DFT results

triclinic C4H12N4O7Zn (P-1) | r2SCAN + SOC | valence spin splitting 0.00 meV | valence spin splitting coefficient α 0.00 eV Å | conduction spin splitting 0.00 meV | conduction spin splitting coefficient α 0.00 eV Å
monoclinic Cs2LiF3 (C2/m) | r2SCAN + SOC | valence spin splitting 0.00 meV | valence spin splitting coefficient α 0.00 eV Å | conduction spin splitting 0.00 meV | conduction spin splitting coefficient α 0.00 eV Å
hexagonal Ra2(NO3)(OH)3 (P-62m) | r2SCAN + SOC | valence spin splitting 0.00 meV | conduction spin splitting 0.00 meV
Ba(OH)2·H2O (Pmc21) | r2SCAN + SOC | valence spin splitting 0.00 meV | conduction spin splitting 0.00 meV
monoclinic UO2(O2)·4H2O (C2/c) | r2SCAN + SOC | valence spin splitting 0.00 meV | valence spin splitting coefficient α 0.00 eV Å | conduction spin splitting 0.00 meV | conduction spin splitting coefficient α 0.00 eV Å
orthorhombic Cs2Pb2Cl5F (Amm2) | r2SCAN + SOC | valence spin splitting 9 meV | valence spin splitting coefficient α 0.39 eV Å | conduction spin splitting 37 meV | conduction spin splitting coefficient α 0.49 eV Å
rhombohedral Ag2ZnSnCl6 (R3) | r2SCAN + SOC | valence spin splitting 0.00 meV | valence spin splitting coefficient α 0.07 eV Å | conduction spin splitting 1 meV
rhombohedral CsYBe2Br8 (R-3) | r2SCAN + SOC | valence spin splitting 0.00 meV | valence spin splitting coefficient α 0.00 eV Å | conduction spin splitting 0.00 meV | conduction spin splitting coefficient α 0.00 eV Å
monoclinic K3Ba2PaO6 (C2/m) | r2SCAN + SOC | valence spin splitting 0.00 meV | valence spin splitting coefficient α 0.00 eV Å | conduction spin splitting 0.00 meV | conduction spin splitting coefficient α 0.00 eV Å
monoclinic C12H20Cl2N2O2Pd (P2_1) | r2SCAN + SOC | valence spin splitting 10 meV | valence spin splitting coefficient α 0.10 eV Å | conduction spin splitting 3 meV
trigonal Ba2HgZnO2Se2 (P3m1) | r2SCAN + SOC | valence spin splitting 0.00 meV | conduction spin splitting 0.00 meV | conduction spin splitting coefficient α 0.27 eV Å
rhombohedral In7Se10 (R32) | r2SCAN + SOC | valence spin splitting 0.00 meV | valence spin splitting coefficient α 0.05 eV Å | conduction spin splitting 0.00 meV | conduction spin splitting coefficient α 0.12 eV Å
FrK2PdF5 (P4/mbm) | r2SCAN + SOC | valence spin splitting 0.00 meV | valence spin splitting coefficient α 0.00 eV Å | conduction spin splitting 0.00 meV | conduction spin splitting coefficient α 0.00 eV Å
trigonal RbWAsO6 (P312) | r2SCAN + SOC | valence spin splitting 61 meV | conduction spin splitting 0.00 meV | conduction spin splitting coefficient α 0.06 eV Å
hexagonal Zr2BrCl3 (P-6m2) | r2SCAN + SOC | valence spin splitting 59 meV | conduction spin splitting 7 meV
Ca2Mg2As3 (C2/m) | r2SCAN + SOC | valence spin splitting 0.00 meV | valence spin splitting coefficient α 0.00 eV Å | conduction spin splitting 0.00 meV | conduction spin splitting coefficient α 0.00 eV Å